First-principles data

Compound	Space group	Method	Computed band gap E_g [eV]
SrCaMg8Ge6	I4/mmm, #139	PBEsol	0.00